| formula | case | method | remark | result |
|---|---|---|---|---|
| the reaction Al(N(CH3)2)Cl* → AlCl* + N(CH3)2* on Al-terminated γ-TiAl(110) | - | rev-vdW-DF2 | - | Al–N distance in the transition state, breaking bond 3.37 Å; imaginary frequency of the transition state (magnitude, rigid slab) 70 cm-1; net QTAIM charge on the adsorbate in the transition state -1.11 e; ZPE correction to the forward barrier -0.04 eV |
| fragmentation of surface-bound Al(N(CH<sub>3</sub>)<sub>2</sub>)(CH<sub>3</sub>) into Al(CH<sub>3</sub>) and N(CH<sub>3</sub>)<sub>2</sub> adsorbates on the aluminum-terminated (110) facet of Al<sub>3</sub>Ta | - | rev-vdW-DF2 | - | Al–N distance in the transition state, breaking bond 3.01 Å; imaginary frequency of the transition state (magnitude, rigid slab) 154 cm-1; net QTAIM charge on the adsorbate in the transition state -0.57 e; ZPE correction to the forward barrier -0.04 eV |
| on-surface decomposition Al(N(CH<sub>3</sub>)<sub>3</sub>)* → Al* + N(CH<sub>3</sub>)<sub>3</sub>* over Al/Ir-terminated IrAl(110) | - | rev-vdW-DF2 | - | Al–N distance in the transition state, breaking bond 3.55 Å; imaginary frequency of the transition state (magnitude, rigid slab) 61 cm-1; net QTAIM charge on the adsorbate in the transition state 1.15 e; ZPE correction to the forward barrier -0.07 eV |
| reaction Al(N(CH3)2)2(EtCp)* → Al(N(CH3)2)(EtCp)* + N(CH3)2* on Al/Ni-terminated NiAl(110) | - | rev-vdW-DF2 | - | Al–N distance in the transition state, breaking bond 3.23 Å; imaginary frequency of the transition state (magnitude, rigid slab) 75 cm-1; net QTAIM charge on the adsorbate in the transition state -0.45 e; ZPE correction to the forward barrier -0.05 eV |
| reaction Al(N(CH3)2)(CH3)* → Al(CH3)* + N(CH3)2* on W(110) | - | rev-vdW-DF2 | - | Al–N distance in the transition state, breaking bond 2.92 Å; imaginary frequency of the transition state (magnitude, rigid slab) 93 cm-1; net QTAIM charge on the adsorbate in the transition state 0.32 e; ZPE correction to the forward barrier -0.03 eV |
| surface step Al(Me-amd)(CH<sub>3</sub>)<sub>2</sub>* → Al(CH<sub>3</sub>)<sub>2</sub>* + Me-amd* on the Al/Sc-terminated Al<sub>3</sub>Sc(111) surface | Me-amd: N,N'-dimethylacetamidinate | rev-vdW-DF2 | - | Al–N distance in the transition state, breaking bond 2.49 Å; imaginary frequency of the transition state (magnitude, rigid slab) 128 cm-1; net QTAIM charge on the adsorbate in the transition state -1.25 e; ZPE correction to the forward barrier -0.03 eV |
| AlH(N(CH<sub>3</sub>)<sub>2</sub>)* → AlH* + N(CH<sub>3</sub>)<sub>2</sub>* on Al/Rh-terminated RhAl(110) | - | rev-vdW-DF2 | - | Al–N distance in the transition state, breaking bond 2.65 Å; imaginary frequency of the transition state (magnitude, rigid slab) 143 cm-1; net QTAIM charge on the adsorbate in the transition state 0.40 e; ZPE correction to the forward barrier -0.02 eV |
| the reaction Al(iPr-amd)(CH3)* → Al(CH3)* + iPr-amd* on Cu(111) | iPr-amd: N,N'-diisopropylacetamidinate | rev-vdW-DF2 | the saddle has no imaginary mode on a rigid slab | Al–N distance in the transition state, breaking bond 3.24 Å; net QTAIM charge on the adsorbate in the transition state 0.45 e; ZPE correction to the forward barrier -0.03 eV |
| reaction Al(N(CH3)3)* → Al* + N(CH3)3* on Al-terminated θ-CuAl2(001) | - | rev-vdW-DF2 | - | Al–N distance in the transition state, breaking bond 3.31 Å; imaginary frequency of the transition state (magnitude, rigid slab) 41 cm-1; net QTAIM charge on the adsorbate in the transition state 0.10 e; ZPE correction to the forward barrier -0.06 eV |
| fragmentation of surface-bound Al(N(CH<sub>3</sub>)<sub>2</sub>)F<sub>2</sub> into AlF<sub>2</sub> and N(CH<sub>3</sub>)<sub>2</sub> adsorbates on the aluminum-terminated (100) facet of RuAl | - | rev-vdW-DF2 | - | Al–N distance in the transition state, breaking bond 3.08 Å; imaginary frequency of the transition state (magnitude, rigid slab) 148 cm-1; net QTAIM charge on the adsorbate in the transition state -0.57 e; ZPE correction to the forward barrier -0.06 eV |
| reaction Al(N(CH3)2)(EtCp)* → Al(EtCp)* + N(CH3)2* on Al/Co-terminated CoAl(110) | - | rev-vdW-DF2 | - | Al–N distance in the transition state, breaking bond 2.49 Å; imaginary frequency of the transition state (magnitude, rigid slab) 178 cm-1; net QTAIM charge on the adsorbate in the transition state 0.11 e; ZPE correction to the forward barrier 0.03 eV |